First-principles data

[GGA-PBEsol] TiAl [P4/mmm, tetragonal], L10 structure, in biaxial tension in (110), equal strains in the plane, free along its normal: average in-plane true stress at 0.8% biaxial strain = 1.74 GPa, average in-plane true stress at 2% biaxial strain = 4.27 GPa, average in-plane true stress at 4% biaxial strain = 8.19 GPa
[RPBE] BAs [F-43m, cubic], in biaxial tension in (100), equal strains in the plane, free along its normal: average in-plane true stress at 24% biaxial strain = 26.6 GPa, average in-plane true stress at 26% biaxial strain = 26.4 GPa, average in-plane true stress at 28% biaxial strain = 13.8 GPa